{"compound": "orthorhombic Zr₂Ti₄GeAs₂", "space_group": "Amm2", "system": "at 3 GPa", "method": "LAK", "density of electronic states g(E) within roughly 0.2 eV on either side of the Fermi level [states/eV per atom]": 0.396}
{"compound": "orthorhombic Sc₄Sb₃Se", "space_group": "Cmmm", "method": "WC", "density of electronic states g(E) within roughly 0.2 eV on either side of the Fermi level [states/eV per atom]": 0.331}
{"compound": "tetragonal Mg₅Zr₃", "space_group": "I4/mmm", "system": "-3% biaxial strain in the (001) plane", "method": "HSE06", "density of electronic states g(E) within roughly 0.2 eV on either side of the Fermi level [states/eV per atom]": 0.764, "strain energy [meV atom⁻¹]": 13.98, "half-trace of the in-plane stress tensor (compression negative) [GPa]": -3.480}
{"compound": "Cd3PtGa3Ge2", "space_group": "P-62m", "system": "at 6 GPa", "method": "LAK", "remark": "doubtful", "density of electronic states g(E) within roughly 0.2 eV on either side of the Fermi level [states/eV per atom]": 0.324}
{"compound": "orthorhombic FeCo₇", "space_group": "Pmmm", "method": "r²SCAN", "density of electronic states g(E) within roughly 0.2 eV on either side of the Fermi level [states/eV per atom]": 0.619, "spin polarization ratio near the Fermi energy [%]": -62.04, "maximum atom-resolved spin moment [μ_B]": 2.853}
{"compound": "tetragonal TiNbSb", "space_group": "P4/nmm", "method": "SCAN+rVV10", "density of electronic states g(E) within roughly 0.2 eV on either side of the Fermi level [states/eV per atom]": 0.526}
{"compound": "tetragonal Ti₅Te₄", "space_group": "I4/m", "system": "at 1 GPa", "method": "r2SCAN+rVV10", "remark": "doubtful: the average over energy may be far from the value at the Fermi level itself, and can even change the other way", "density of electronic states g(E) within roughly 0.2 eV on either side of the Fermi level [states/eV per atom]": 0.708}
{"compound": "orthorhombic Ti₂PtAl₃", "space_group": "Cmmm", "system": "+1.5% shear strain between [100] and [010]", "method": "PBEsol", "density of electronic states g(E) within roughly 0.2 eV on either side of the Fermi level [states/eV per atom]": 0.690, "strain energy [meV atom⁻¹]": 1.072, "shear stress σs [GPa]": 1.509}
{"compound": "orthorhombic In₂Al₃As₃Bi₂", "space_group": "Imm2", "method": "PBEsol", "density of electronic states g(E) within roughly 0.2 eV on either side of the Fermi level [states/eV per atom]": 0.073}
{"compound": "orthorhombic LaPdSn₂", "space_group": "Cmcm", "method": "r²SCAN", "density of electronic states g(E) within roughly 0.2 eV on either side of the Fermi level [states/eV per atom]": 0.419}
{"compound": "hexagonal In₃AuAl₃Ge₂", "space_group": "P-62m", "method": "r2SCAN+rVV10", "remark": "doubtful", "density of electronic states g(E) within roughly 0.2 eV on either side of the Fermi level [states/eV per atom]": 0.327}
{"compound": "tetragonal Ta₂FeCu", "space_group": "P4/mmm", "system": "on the lattice of Hf2FeCu", "method": "HISS", "density of electronic states g(E) within roughly 0.2 eV on either side of the Fermi level [states/eV per atom]": 0.565, "spin polarization ratio near the Fermi energy [%]": -17.01, "maximum atom-resolved spin moment [μ_B]": 3.181}